Relaxed structures from a DFT study of the step O-SiMe3* + Al2Me6 → O-Al2Me5* + SiMe4 (earlier: SiMe3(NMe2) binds at O-H and loses NMe2 as HNMe2) on α-cristobalite SiO2(101) with 4.9 single silanols per nm²

They can include metastable forms, forms that only their symmetry keeps from distorting, and reference structures, such as a clean host or a free molecule. Many lattices were held, and may come from another functional. Learned potentials proposed many of the starting structures, and made any amorphous part.

A slab (3 C, 24 H, 64 O and 33 Si atoms), relaxed in r2SCAN+rVV10 with the first 40 atoms held:
124
Lattice="12.8567 0 0 -2.0524 12.6918 0 0 0 21" pbc="T T F"
H 7.08 2.814 4.75
H 3.353 5.987 4.75
H -0.375 9.16 4.75
H 8.755 12.333 4.75
H 1.73 0.184 5.224
H 10.859 3.357 5.224
H 7.132 6.53 5.224
H 3.405 9.703 5.224
O 5.86 1.102 6.082
Si 6.589 2.542 6.105
O 2.133 4.275 6.082
Si 2.862 5.715 6.105
O 11.262 7.448 6.082
Si -0.866 8.888 6.105
O 7.535 10.621 6.082
Si 8.264 12.061 6.105
O 9.266 0.518 6.524
O 5.539 3.691 6.524
O 1.812 6.864 6.524
O 10.942 10.037 6.524
Si 2.254 0.294 6.593
O 0 2.816 6.648
Si 11.383 3.467 6.593
O 9.129 5.989 6.648
Si 7.656 6.64 6.593
O 5.402 9.162 6.648
Si 3.929 9.813 6.593
O 1.675 12.335 6.648
O 2.383 1.84 7.04
O 11.512 5.013 7.04
O 7.785 8.186 7.04
O 4.058 11.358 7.04
Si 5.232 0.017 7.095
Si 1.505 3.19 7.095
Si 10.634 6.363 7.095
Si 6.907 9.536 7.095
O 7.806 2.577 7.164
O 4.078 5.75 7.164
O 0.351 8.923 7.164
O 9.48 12.096 7.164
Si 9.108 1.72 7.604
O 10.409 2.677 7.616
Si 5.379 4.894 7.604
O 6.682 5.848 7.616
Si 1.65 8.065 7.604
O 2.953 9.02 7.617
Si 10.774 11.237 7.6
O -0.774 12.187 7.619
O 5.256 0.628 8.591
O 1.528 3.824 8.579
O 10.671 7.012 8.569
O 6.931 10.182 8.571
O 8.935 1.152 9.107
O 5.191 4.332 9.108
O 1.454 7.489 9.102
O 10.519 10.657 9.084
Si 4.605 0.396 10.049
O 0.107 2.131 10.001
Si 0.868 3.562 10.023
O 9.215 5.33 9.957
Si 9.992 6.75 10.001
O 5.463 8.522 9.976
Si 6.26 9.935 10.012
O 1.729 11.693 10.038
O 8.959 7.944 10.334
O 3.611 1.631 10.373
O -0.162 4.759 10.364
O 5.25 11.146 10.355
Si 9.408 1.366 10.644
Si 5.674 4.551 10.641
Si 1.925 7.698 10.639
Si 11.038 10.826 10.606
O -0.352 10.171 10.742
O 10.878 0.751 10.903
O 7.146 3.939 10.883
O 3.401 7.094 10.88
O 9.528 2.934 11.019
O 5.788 6.117 11.022
O 2.028 9.259 11.036
O -1.671 12.384 11.012
Si 12.435 1.088 11.136
Si 8.695 4.311 11.114
O 11.147 6.765 11.135
Si 4.943 7.491 11.119
O 7.422 9.934 11.137
Si 1.158 10.621 11.113
O 5.759 0.398 11.183
O 2.029 3.596 11.15
Si 3.367 2.76 11.508
Si -0.392 5.899 11.495
Si 8.731 9.056 11.492
Si 5.055 12.252 11.53
O 8.344 0.602 11.584
O 4.627 3.77 11.595
O 0.881 6.894 11.584
O 10.011 10.044 11.586
O -0.168 1.754 12.604
O 8.923 5.028 12.564
O 5.144 8.199 12.578
O 1.258 11.287 12.57
H 0.751 1.737 12.909
O 3.023 2.068 12.943
H 9.828 4.978 12.908
O -0.749 5.2 12.925
H 6.049 8.193 12.921
O 8.389 8.314 12.902
H 8.671 7.395 12.992
H 4.86 10.567 12.974
O 4.902 11.53 12.971
H -0.357 4.339 13.109
H 3.578 1.332 13.224
H 1.306 8.404 13.869
H -1.262 10.04 13.94
H 2.884 9.153 14.126
Si 1.068 10.851 14.168
H -1.232 11.769 14.294
C 1.834 9.178 14.434
C -0.756 10.812 14.53
H 2.95 12.333 14.756
H 3.45 0.422 15.159
C 1.943 12.164 15.153
H 1.791 8.899 15.491
H -0.947 10.597 15.586
H 2.049 11.861 16.199

A slab (3 C, 24 H, 64 O and 33 Si atoms), relaxed in rev-vdW-DF2 with the first 40 atoms held:
124
Lattice="12.8567 0 0 -2.0524 12.6918 0 0 0 21" pbc="T T F"
H 7.08 2.814 4.75
H 3.353 5.987 4.75
H -0.375 9.16 4.75
H 8.755 12.333 4.75
H 1.73 0.184 5.224
H 10.859 3.357 5.224
H 7.132 6.53 5.224
H 3.405 9.703 5.224
O 5.86 1.102 6.082
Si 6.589 2.542 6.105
O 2.133 4.275 6.082
Si 2.862 5.715 6.105
O 11.262 7.448 6.082
Si -0.866 8.888 6.105
O 7.535 10.621 6.082
Si 8.264 12.061 6.105
O 9.266 0.518 6.524
O 5.539 3.691 6.524
O 1.812 6.864 6.524
O 10.942 10.037 6.524
Si 2.254 0.294 6.593
O 0 2.816 6.648
Si 11.383 3.467 6.593
O 9.129 5.989 6.648
Si 7.656 6.64 6.593
O 5.402 9.162 6.648
Si 3.929 9.813 6.593
O 1.675 12.335 6.648
O 2.383 1.84 7.04
O 11.512 5.013 7.04
O 7.785 8.186 7.04
O 4.058 11.358 7.04
Si 5.232 0.017 7.095
Si 1.505 3.19 7.095
Si 10.634 6.363 7.095
Si 6.907 9.536 7.095
O 7.806 2.577 7.164
O 4.078 5.75 7.164
O 0.351 8.923 7.164
O 9.48 12.096 7.164
Si 9.109 1.715 7.626
O 10.419 2.678 7.647
Si 5.38 4.889 7.626
O 6.691 5.849 7.648
Si 1.651 8.06 7.626
O 2.963 9.021 7.649
Si 10.775 11.232 7.622
O -0.764 12.188 7.65
O 5.258 0.637 8.604
O 1.53 3.837 8.588
O 10.673 7.023 8.58
O 6.933 10.192 8.583
O 8.923 1.137 9.137
O 5.179 4.317 9.139
O 1.443 7.471 9.132
O 10.505 10.642 9.114
O 0.11 2.117 10.019
Si 0.856 3.569 10.038
O 9.214 5.317 9.976
Si 9.981 6.757 10.019
O 5.46 8.511 9.997
Si 6.248 9.943 10.031
Si 4.594 0.402 10.07
O 1.726 11.681 10.061
O 8.924 7.95 10.343
O 3.578 1.639 10.385
O -0.201 4.763 10.371
O 5.216 11.154 10.366
Si 11.048 10.802 10.644
Si 9.418 1.345 10.683
Si 5.685 4.53 10.68
Si 1.934 7.675 10.678
O -0.341 10.117 10.768
O 10.89 0.697 10.932
O 7.158 3.885 10.914
O 3.413 7.04 10.914
O 9.576 2.921 11.067
O 5.834 6.105 11.07
O 2.07 9.244 11.084
O -1.626 12.367 11.059
O 5.744 0.428 11.227
Si 12.451 1.071 11.175
O 2.016 3.635 11.184
Si 8.71 4.295 11.154
O 11.134 6.798 11.174
Si 4.957 7.474 11.162
O 7.409 9.967 11.177
Si 1.169 10.603 11.156
Si 3.346 2.764 11.544
Si -0.414 5.894 11.532
Si 8.71 9.053 11.53
O 8.346 0.593 11.643
O 0.882 6.877 11.644
O 10.014 10.027 11.645
Si 5.035 12.25 11.572
O 4.63 3.76 11.657
O 8.926 5.029 12.613
O 5.15 8.196 12.63
O 1.253 11.278 12.624
O -0.162 1.756 12.651
O 8.339 8.29 12.938
H 0.77 1.744 12.957
O 2.967 2.055 12.98
H 9.842 4.98 12.96
O -0.798 5.173 12.96
H 8.632 7.362 13.023
H 6.068 8.183 12.974
H 4.868 10.533 13.01
O 4.862 11.508 13.015
H -0.413 4.293 13.131
H 3.524 1.309 13.266
H 1.283 8.355 13.932
H -1.297 10.028 13.995
H 2.877 9.106 14.187
Si 1.057 10.822 14.235
H -1.249 11.768 14.365
C 1.82 9.135 14.498
C -0.779 10.796 14.594
H 2.967 12.284 14.853
H 3.462 0.41 15.224
C 1.943 12.135 15.233
H 1.775 8.86 15.565
H -0.969 10.574 15.658
H 2.02 11.83 16.29

A slab (3 C, 24 H, 64 O and 33 Si atoms), relaxed in PBEsol with the first 40 atoms held:
124
Lattice="12.8567 0 0 -2.0524 12.6918 0 0 0 21" pbc="T T F"
H 7.08 2.814 4.75
H 3.353 5.987 4.75
H -0.375 9.16 4.75
H 8.755 12.333 4.75
H 1.73 0.184 5.224
H 10.859 3.357 5.224
H 7.132 6.53 5.224
H 3.405 9.703 5.224
O 5.86 1.102 6.082
Si 6.589 2.542 6.105
O 2.133 4.275 6.082
Si 2.862 5.715 6.105
O 11.262 7.448 6.082
Si -0.866 8.888 6.105
O 7.535 10.621 6.082
Si 8.264 12.061 6.105
O 9.266 0.518 6.524
O 5.539 3.691 6.524
O 1.812 6.864 6.524
O 10.942 10.037 6.524
Si 2.254 0.294 6.593
O 0 2.816 6.648
Si 11.383 3.467 6.593
O 9.129 5.989 6.648
Si 7.656 6.64 6.593
O 5.402 9.162 6.648
Si 3.929 9.813 6.593
O 1.675 12.335 6.648
O 2.383 1.84 7.04
O 11.512 5.013 7.04
O 7.785 8.186 7.04
O 4.058 11.358 7.04
Si 5.232 0.017 7.095
Si 1.505 3.19 7.095
Si 10.634 6.363 7.095
Si 6.907 9.536 7.095
O 7.806 2.577 7.164
O 4.078 5.75 7.164
O 0.351 8.923 7.164
O 9.48 12.096 7.164
Si 9.112 1.719 7.622
O 10.417 2.679 7.635
Si 5.381 4.892 7.622
O 6.689 5.849 7.635
Si 1.652 8.063 7.623
O 2.961 9.021 7.636
Si 10.776 11.235 7.618
O -0.766 12.187 7.638
O 5.242 0.607 8.613
O 1.532 3.832 8.583
O 10.675 7.015 8.577
O 6.932 10.179 8.583
O 8.941 1.172 9.143
O 5.196 4.34 9.142
O 1.459 7.501 9.14
O 10.512 10.673 9.119
O 0.114 2.118 10.009
Si 0.859 3.565 10.028
O 9.189 5.333 9.966
Si 9.977 6.757 10.009
O 5.421 8.535 9.995
Si 6.24 9.944 10.026
Si 4.597 0.394 10.087
O 1.704 11.694 10.124
O 8.938 7.961 10.321
O 5.239 11.176 10.349
O 3.604 1.647 10.392
O -0.198 4.756 10.352
Si 9.402 1.392 10.694
Si 5.661 4.57 10.691
Si 1.903 7.7 10.698
Si 11.012 10.833 10.66
O -0.38 10.164 10.814
O 10.875 0.779 10.98
O 7.134 3.957 10.974
O 3.384 7.101 10.975
O 9.524 2.962 11.093
O 5.782 6.141 11.079
O 2.001 9.258 11.131
O -1.685 12.389 11.095
O 5.753 0.418 11.23
Si 12.442 1.117 11.193
O 2.017 3.637 11.167
Si 8.69 4.348 11.173
O 11.128 6.784 11.159
Si 4.933 7.521 11.181
O 7.394 9.947 11.172
Si 1.127 10.628 11.214
Si 3.344 2.773 11.536
Si -0.426 5.876 11.513
Si 8.698 9.042 11.516
O 8.339 0.615 11.637
O 0.858 6.866 11.635
O 9.978 10.04 11.642
Si 5.05 12.253 11.564
O 4.609 3.785 11.653
O -0.124 1.836 12.641
O 8.959 5.112 12.605
O 5.189 8.252 12.631
O 1.213 11.292 12.683
H 0.826 1.842 12.902
O -0.828 5.133 12.922
H 9.897 5.07 12.904
H 8.599 7.311 12.949
H 6.127 8.227 12.927
O 8.323 8.251 12.903
O 2.941 2.07 12.965
H -0.495 4.221 13.04
H 4.924 10.519 12.972
O 4.897 11.496 12.996
H 3.44 1.271 13.218
H 1.275 8.393 13.998
H -1.305 10.111 14.126
H 2.875 9.138 14.252
Si 1.064 10.856 14.301
H -1.212 11.84 14.544
C 1.817 9.172 14.563
C -0.751 10.854 14.726
H 3.022 12.267 14.861
H 3.548 0.462 15.21
C 1.993 12.167 15.249
H 1.772 8.898 15.631
H -0.903 10.603 15.79
H 2.062 11.896 16.316

A slab (2 Al, 5 C, 30 H, 64 O and 32 Si atoms), relaxed in r2SCAN+rVV10 with the first 40 atoms held:
133
Lattice="12.8567 0 0 -2.0524 12.6918 0 0 0 22" pbc="T T F"
H 7.08 2.814 4.75
H 3.353 5.987 4.75
H -0.375 9.16 4.75
H 8.755 12.333 4.75
H 1.73 0.184 5.224
H 10.859 3.357 5.224
H 7.132 6.53 5.224
H 3.405 9.703 5.224
O 5.86 1.102 6.082
Si 6.589 2.542 6.105
O 2.133 4.275 6.082
Si 2.862 5.715 6.105
O 11.262 7.448 6.082
Si -0.866 8.888 6.105
O 7.535 10.621 6.082
Si 8.264 12.061 6.105
O 9.266 0.518 6.524
O 5.539 3.691 6.524
O 1.812 6.864 6.524
O 10.942 10.037 6.524
Si 2.254 0.294 6.593
O 0 2.816 6.648
Si 11.383 3.467 6.593
O 9.129 5.989 6.648
Si 7.656 6.64 6.593
O 5.402 9.162 6.648
Si 3.929 9.813 6.593
O 1.675 12.335 6.648
O 2.383 1.84 7.04
O 11.512 5.013 7.04
O 7.785 8.186 7.04
O 4.058 11.358 7.04
Si 5.232 0.017 7.095
Si 1.505 3.19 7.095
Si 10.634 6.363 7.095
Si 6.907 9.536 7.095
O 7.806 2.577 7.164
O 4.078 5.75 7.164
O 0.351 8.923 7.164
O 9.48 12.096 7.164
Si 9.103 1.717 7.6
O 10.407 2.676 7.617
Si 5.376 4.892 7.595
O 6.683 5.844 7.617
Si 1.654 8.067 7.588
O 2.954 9.023 7.616
Si 10.777 11.237 7.603
O -0.776 12.193 7.617
O 5.275 0.647 8.579
O 1.515 3.812 8.596
O 10.662 6.991 8.588
O 6.928 10.204 8.562
O 8.907 1.127 9.088
O 5.16 4.301 9.078
O 1.488 7.439 9.064
O 10.577 10.646 9.094
O 5.665 8.473 10.038
Si 6.358 9.934 10.044
Si 4.676 0.395 10.055
O 0.191 2.114 10.083
Si 0.97 3.525 10.087
O 9.36 5.295 10.087
Si 10.081 6.738 10.071
O 1.827 11.686 10.055
O 3.673 1.607 10.416
O 5.296 11.078 10.448
O -0.069 4.695 10.54
Si 2.107 7.68 10.538
O 9.05 7.9 10.484
Si 9.482 1.277 10.594
O 7.235 3.788 10.638
Si 5.773 4.473 10.564
Si -1.685 10.791 10.595
O 10.957 0.634 10.701
O 3.562 7.018 10.714
O -0.216 10.136 10.691
O 2.218 9.238 10.891
O 9.618 2.835 11.016
O 5.952 6.028 10.957
O -1.566 12.345 11.03
Si 12.472 1.01 11.122
Si 8.738 4.185 11.083
O 11.313 6.793 11.137
Si 5.09 7.389 11.098
O 7.589 10.006 11.087
Si 1.303 10.563 11.102
O 5.865 0.416 11.15
O 2.163 3.587 11.173
Si -0.208 5.979 11.489
O 1.083 6.922 11.544
O 8.476 0.512 11.594
Si 3.491 2.743 11.555
O 4.778 3.725 11.592
Si 8.837 9.103 11.557
O 10.186 10 11.612
Si 5.122 12.245 11.568
O 12.57 1.659 12.61
O 8.809 4.854 12.562
O 5.143 7.974 12.607
O 1.431 11.057 12.606
O 3.227 2.112 13.024
H 6.01 8.183 12.979
O 8.395 8.548 13.012
O -0.395 5.487 13.085
O 4.958 11.662 13.066
H 0.05 1.084 13.31
H 8.569 4.325 13.326
H -0.134 4.577 13.287
H -0.531 8.891 13.328
H 4.165 11.153 13.262
H 3.895 1.513 13.369
H 8.953 7.939 13.511
H -1.607 11.577 13.766
H 1.15 8.428 13.908
H 9.831 6.427 14.021
C 0.085 8.495 14.141
Al 0.807 10.776 14.211
H 1.484 0.171 14.431
C -0.84 11.8 14.517
Al -0.572 6.648 14.678
C 10.338 6.697 14.956
H -0.125 8.978 15.106
H 9.992 7.684 15.285
H 3.014 9.95 15.261
H 1.659 5.675 15.542
C 2.25 10.691 15.526
H -1.293 11.663 15.503
H 2.768 11.653 15.621
H 9.982 5.98 15.703
C 0.622 5.696 15.897
H 0.321 4.654 16.061
H 1.9 10.432 16.531
H 0.643 6.161 16.889

A slab (2 Al, 5 C, 30 H, 64 O and 32 Si atoms), relaxed in rev-vdW-DF2 with the first 40 atoms held:
133
Lattice="12.8567 0 0 -2.0524 12.6918 0 0 0 22" pbc="T T F"
H 7.08 2.814 4.75
H 3.353 5.987 4.75
H -0.375 9.16 4.75
H 8.755 12.333 4.75
H 1.73 0.184 5.224
H 10.859 3.357 5.224
H 7.132 6.53 5.224
H 3.405 9.703 5.224
O 5.86 1.102 6.082
Si 6.589 2.542 6.105
O 2.133 4.275 6.082
Si 2.862 5.715 6.105
O 11.262 7.448 6.082
Si -0.866 8.888 6.105
O 7.535 10.621 6.082
Si 8.264 12.061 6.105
O 9.266 0.518 6.524
O 5.539 3.691 6.524
O 1.812 6.864 6.524
O 10.942 10.037 6.524
Si 2.254 0.294 6.593
O 0 2.816 6.648
Si 11.383 3.467 6.593
O 9.129 5.989 6.648
Si 7.656 6.64 6.593
O 5.402 9.162 6.648
Si 3.929 9.813 6.593
O 1.675 12.335 6.648
O 2.383 1.84 7.04
O 11.512 5.013 7.04
O 7.785 8.186 7.04
O 4.058 11.358 7.04
Si 5.232 0.017 7.095
Si 1.505 3.19 7.095
Si 10.634 6.363 7.095
Si 6.907 9.536 7.095
O 7.806 2.577 7.164
O 4.078 5.75 7.164
O 0.351 8.923 7.164
O 9.48 12.096 7.164
Si 9.105 1.712 7.621
O 10.416 2.677 7.649
Si 5.377 4.887 7.616
O 6.692 5.845 7.648
Si 1.656 8.062 7.611
O 2.963 9.024 7.648
Si 10.778 11.232 7.625
O -0.766 12.194 7.648
O 5.274 0.655 8.593
O 1.523 3.824 8.606
O 10.662 7.001 8.6
O 6.929 10.215 8.573
O 8.891 1.105 9.115
O 5.144 4.281 9.104
O 1.478 7.42 9.094
O 10.564 10.634 9.126
Si 4.66 0.403 10.076
O 0.185 2.099 10.084
Si 0.956 3.529 10.099
O 9.351 5.289 10.111
Si 10.068 6.748 10.091
O 5.656 8.466 10.057
Si 6.341 9.943 10.061
O 1.819 11.675 10.079
O 3.633 1.616 10.429
O -0.113 4.696 10.537
O 9.014 7.91 10.496
O 5.258 11.091 10.455
Si 9.487 1.254 10.626
Si 5.781 4.452 10.594
Si 2.113 7.656 10.578
Si -1.681 10.773 10.635
O 10.963 0.578 10.723
O 7.242 3.732 10.658
O -0.211 10.087 10.724
O 3.571 6.966 10.75
O 2.256 9.223 10.935
O 9.662 2.821 11.048
O 5.998 6.015 10.985
Si 8.745 4.164 11.117
Si 5.104 7.371 11.137
O 7.569 10.04 11.126
Si 1.311 10.545 11.146
O -1.528 12.335 11.082
O 5.845 0.449 11.195
Si 12.479 0.998 11.152
O 2.137 3.61 11.217
O 11.297 6.821 11.178
Si -0.229 5.97 11.525
Si 3.47 2.747 11.596
O 4.778 3.721 11.647
O 1.082 6.904 11.603
Si 8.813 9.109 11.596
Si 5.1 12.246 11.608
O 8.473 0.508 11.652
O 10.182 9.995 11.675
O 12.559 1.683 12.642
O 8.799 4.83 12.613
O 5.159 7.958 12.659
O 1.435 11.046 12.66
H 6.043 8.155 13.028
O 3.197 2.104 13.075
O -0.432 5.438 13.118
O 8.344 8.539 13.054
O 4.929 11.642 13.11
H -0.239 4.493 13.285
H 4.118 11.133 13.291
H 0.04 1.113 13.358
H 8.555 4.276 13.372
H -0.556 8.838 13.404
H 3.916 1.572 13.454
H 8.907 7.923 13.562
H -1.643 11.535 13.864
H 1.14 8.375 13.975
H 9.789 6.404 14.108
C 0.068 8.44 14.22
Al 0.809 10.776 14.283
H 1.442 0.163 14.514
C -0.86 11.779 14.604
Al -0.593 6.586 14.765
C 10.307 6.659 15.051
H -0.132 8.938 15.188
H 3.023 9.914 15.323
H 9.987 7.663 15.385
H 1.652 5.568 15.578
C 2.26 10.663 15.601
H -1.29 11.628 15.608
H 2.786 11.629 15.71
H 9.934 5.945 15.805
C 0.617 5.601 15.962
H 0.299 4.556 16.13
H 1.898 10.39 16.608
H 0.665 6.071 16.96

A slab (2 Al, 5 C, 30 H, 64 O and 32 Si atoms), relaxed in PBEsol with the first 40 atoms held:
133
Lattice="12.8567 0 0 -2.0524 12.6918 0 0 0 22" pbc="T T F"
H 7.08 2.814 4.75
H 3.353 5.987 4.75
H -0.375 9.16 4.75
H 8.755 12.333 4.75
H 1.73 0.184 5.224
H 10.859 3.357 5.224
H 7.132 6.53 5.224
H 3.405 9.703 5.224
O 5.86 1.102 6.082
Si 6.589 2.542 6.105
O 2.133 4.275 6.082
Si 2.862 5.715 6.105
O 11.262 7.448 6.082
Si -0.866 8.888 6.105
O 7.535 10.621 6.082
Si 8.264 12.061 6.105
O 9.266 0.518 6.524
O 5.539 3.691 6.524
O 1.812 6.864 6.524
O 10.942 10.037 6.524
Si 2.254 0.294 6.593
O 0 2.816 6.648
Si 11.383 3.467 6.593
O 9.129 5.989 6.648
Si 7.656 6.64 6.593
O 5.402 9.162 6.648
Si 3.929 9.813 6.593
O 1.675 12.335 6.648
O 2.383 1.84 7.04
O 11.512 5.013 7.04
O 7.785 8.186 7.04
O 4.058 11.358 7.04
Si 5.232 0.017 7.095
Si 1.505 3.19 7.095
Si 10.634 6.363 7.095
Si 6.907 9.536 7.095
O 7.806 2.577 7.164
O 4.078 5.75 7.164
O 0.351 8.923 7.164
O 9.48 12.096 7.164
Si 9.106 1.715 7.616
O 10.414 2.678 7.638
Si 5.379 4.89 7.608
O 6.691 5.845 7.637
Si 1.659 8.065 7.605
O 2.96 9.029 7.636
Si 10.78 11.235 7.62
O -0.769 12.196 7.637
O 5.266 0.635 8.596
O 1.506 3.804 8.613
O 10.659 6.987 8.601
O 6.925 10.219 8.566
O 8.904 1.13 9.116
O 5.152 4.296 9.098
O 1.514 7.434 9.095
O 10.586 10.643 9.124
Si 4.663 0.427 10.086
Si 0.968 3.551 10.123
Si 10.078 6.761 10.097
O 5.638 8.5 10.054
Si 6.339 9.964 10.054
O 1.779 11.733 10.144
O 0.174 2.142 10.166
O 9.358 5.313 10.155
O 3.676 1.672 10.417
O 5.273 11.12 10.45
O 9.034 7.932 10.488
Si 9.481 1.287 10.631
Si 5.781 4.492 10.584
O -0.066 4.743 10.565
Si 2.124 7.708 10.581
Si -1.691 10.798 10.641
O 10.954 0.623 10.748
O 7.237 3.775 10.662
O 3.574 7.031 10.818
O -0.223 10.125 10.778
O 2.247 9.278 10.904
O 5.992 6.054 10.953
O 9.638 2.847 11.063
Si 8.732 4.19 11.142
O 7.571 10.054 11.106
O -1.553 12.357 11.074
O 5.855 0.466 11.191
Si 12.465 1.018 11.199
O 2.163 3.639 11.219
O 11.31 6.849 11.172
Si 5.12 7.413 11.152
Si 1.299 10.577 11.186
Si -0.209 6.024 11.531
O 8.471 0.534 11.65
Si 3.498 2.785 11.59
O 4.787 3.777 11.648
O 1.084 6.976 11.606
Si 8.808 9.124 11.581
Si 5.107 12.268 11.602
O 10.165 10.021 11.671
O 8.773 4.833 12.644
O 12.552 1.621 12.714
O 5.263 7.983 12.667
O 1.457 11.018 12.714
H 6.175 8.181 12.972
O 8.313 8.551 13.025
O 3.236 2.137 13.062
O -0.424 5.533 13.135
O 4.93 11.671 13.102
H 4.105 11.185 13.28
H 0.056 1.011 13.39
H 3.94 1.563 13.407
H 8.505 4.266 13.384
H -0.096 4.639 13.356
H -0.541 8.934 13.469
H 8.872 7.938 13.551
H -1.606 11.605 13.818
H 9.746 6.432 14.006
H 1.14 8.423 14.082
C 0.063 8.523 14.296
Al 0.796 10.778 14.326
H 1.526 0.218 14.44
C -0.839 11.853 14.574
Al -0.669 6.676 14.754
C 10.226 6.795 14.937
H 9.913 7.833 15.157
H -0.16 8.987 15.278
H 2.987 9.962 15.455
H -1.304 11.769 15.571
H 1.488 5.584 15.717
C 2.208 10.713 15.684
H 9.819 6.169 15.751
H 2.724 11.687 15.785
C 0.426 5.646 16.014
H 0.062 4.61 16.151
H 1.814 10.467 16.686
H 0.407 6.108 17.018
